optB88-vdW on rev-vdW-DF2 geometries gives an ordered monolayer of the alcohol C12H26O (R-OH → RO* + ½ H2, R = dodecyl) on clean Ir(111) single-crystal surface (5.24 molecules per nm², 1 per cell) (remark: not checked against measurements; noisy by about 0.05 eV) a work function of the uncoated surface of 5.77 eV.